Calculated properties

Calculations on K4TlI5 (C2221) with PBE yield a ΔEf of -1.32 eV per atom. With PBE, we obtain for ZnZrF6 (P-31c) a ΔEf of -3.19 eV per atom. Calculations on KClO4 (Cmcm) with PBE yield a ΔEf of -0.63 eV per atom. In experiments on KClO4 (Pnma), the formation enthalpy is -432.8 kJ/mol (298.15 K). Calculations on Mn2FeVO6 (R3) with r²SCAN+U yield a ΔEf of -2.09 eV per atom. Calculations on SbTe4SI3 (P21/m) with r²SCAN+D4 yield a ΔEf of -0.16 eV per atom. Calculations on K2PtBr6 (P21/c) with HSEsol yield a ΔEf of -1.13 eV per atom. When K2PtBr6 (Fm-3m) is measured, the formation enthalpy is -1040 kJ/mol, or -1.198 eV/atom (single crystal, 298 K). With r2SCAN, we obtain for Lu4IrAu3 (Im-3m) a ΔEf of -0.91 eV per atom. Calculations on Li2BaTe2 (P-3m1) with PBE yield a ΔEf of -1.34 eV per atom.